At the DFT (LDA) level, cubic LiZrRhSn in F$\bar{4}$3m, no. 216 shows a bulk modulus B$_{0}$ of 147 GPa.
According to DFT-PBEsol, rhombohedral AlB$_{3}$Sb$_{4}$ in R3m, no. 160 has a bulk modulus B$_{0}$ of 80 GPa.
According to MACE-MPA-0+D3(BJ) (machine-learned potential), YBiO2S in P3m1 has a bulk modulus B$_{0}$ of 115 GPa.
At the DFT-PBEsol level, MoW2N3 in Cm shows a bulk modulus B$_{0}$ of 392 GPa.
According to SevenNet-0 (machine-learned potential), monoclinic Na$_{2}$ThPbSeS$_{3}$ in Pm, no. 6 has a bulk modulus B$_{0}$ of 34 GPa.
According to DFT-HSE06, Lu2HfN3 in P-3m1 has a bulk modulus B$_{0}$ of 218 GPa.
According to DFT-PBEsol, trigonal Mg$_{3}$CoMn$_{6}$O$_{16}$ in P3m1, no. 156 (remark: not the ground state) has a bulk modulus B$_{0}$ of 160 GPa.
At the DFT-PBEsol level, trigonal Cu$_{3}$Al$_{3}$SeS$_{5}$ in P31m, no. 157 shows a bulk modulus B$_{0}$ of 82 GPa.
According to PET-OMat-S (machine-learned potential), orthorhombic ZnGaSn in Fmmm, no. 69 (remark: doubtful: it relaxed to a cell whose proportions differ from the given one's by over 8%) has a bulk modulus B$_{0}$ of 53 GPa.
At the PET-MAD-S 1.6 (machine-learned potential) level, hexagonal Y$_{3}$PdAl$_{5}$ in P$\bar{6}$2m, no. 189 shows a bulk modulus B$_{0}$ of 75 GPa.
According to DFT (LDA), rhombohedral ordered Cd$_{0.75}$Hg$_{0.25}$S$_{0.5}$Se$_{0.5}$ in R3m, no. 160 has a bulk modulus B$_{0}$ of 60 GPa.
At the HISS level, tetragonal Cu$_{4}$Si in I4/m, no. 87 shows a bulk modulus B$_{0}$ of 141 GPa.
According to DFT-PBEsol, tetragonal Mg$_{5}$ZnSe in P4/mmm, no. 123 has a bulk modulus B$_{0}$ of 40 GPa.
According to DFT-PBEsol, tetragonal MgBeGe$_{2}$P$_{4}$ in I$\bar{4}$, no. 82 has a bulk modulus B$_{0}$ of 78 GPa.
According to PET-OMat-S (machine-learned potential), hexagonal SrPd$_{2}$Ga$_{3}$ in P6/mmm, no. 191 has a bulk modulus B$_{0}$ of 81 GPa.
At the SevenNet-0 (machine-learned potential) level, rhombohedral In$_{3}$Ga$_{2}$As$_{2}$Bi$_{3}$ in R3m, no. 160 shows a bulk modulus B$_{0}$ of 35 GPa.
At the PET-MAD-S 1.6 (machine-learned potential) level, LiCdIrH6 in F-43m shows a bulk modulus B$_{0}$ of 69 GPa.
At the DFT-PBEsol level, tetragonal ZrTiSi in I4/mmm, no. 139 shows a bulk modulus B$_{0}$ of 141 GPa.
According to DFT (LDA), CsRbK2ZnP2 in R3m has a bulk modulus B$_{0}$ of 19 GPa.
At the rVV10 level, trigonal TiV$_{2}$S$_{3}$Se$_{3}$ in P3m1, no. 156 shows a bulk modulus B$_{0}$ of 38 GPa.
At the DFT-HSE06 level, rhombohedral TaNb$_{2}$B$_{6}$ in R$\bar{3}$m, no. 166 shows a bulk modulus B$_{0}$ of 315 GPa.
According to DFT-HSE06, tetragonal VMnZn in I4mm, no. 107 has a bulk modulus B$_{0}$ of 174 GPa.
At the DFT-PBEsol level, MoTi3C4 in I4/mmm shows a bulk modulus B$_{0}$ of 297 GPa.
According to rVV10, orthorhombic ZnPI in Cmcm, no. 63 has a bulk modulus B$_{0}$ of 30 GPa.